intermediate of hydrolytic In-P bond cleavage by water in In(OH)2(H2O)-PH2 (InP cluster) in aqueous solution, 6 further explicit waters, in pure water, hydrolysis; at this point: with the bond whole and no new group other than water on the metal by B3LYP-D4/C-PCM → In-P distance (bond to the leaving group) 2.762 Å